Calculated properties

Task: estimate the DFT-LDA result for Ag₃Al₅ [No. 10].
Answer: density of states within about 0.4 eV of the Fermi level 0.303 states/eV per atom

Task: estimate the DFT (PBEsol) result for BaNi₂Si [No. 194].
Answer: calculated band gap 0.0 eV

Task: estimate the MACE-MPA-0 (machine-learned potential) result for BaCaAl₄Se₄Te₄ [No. 21].
Answer: volume 32 Å³ per atom

Q: What does DFT-LDA give for GaGeTe₃ [No. 162]?
A: The volume is 28 Å³ per atom.

Task: estimate the DFT-LDA result for Sb substituting for Si in orthorhombic ZnSiN2 [Pna21] (1 in 8).
Answer: net spin moment of the cell 0.924 μB and largest spin moment on one atom 0.158 μB

Task: estimate the r2SCAN meta-GGA result for CsCl-type CoFe (remark: doubtful: two programs disagree under PBEsol).
Answer: density of states within about 0.4 eV of the Fermi level 0.460 states/eV per atom

Task: estimate the r2SCAN meta-GGA result for a RaAgSF(100) slab [No. 129] (8.6 Å slab).
Answer: surface energy 0.6 J/m²

Task: estimate the HSE06 hybrid DFT result for Rh₂B [No. 58] (remark: doubtful: it includes the strain energy of another functional's geometry).
Answer: formation energy -0.4 eV per atom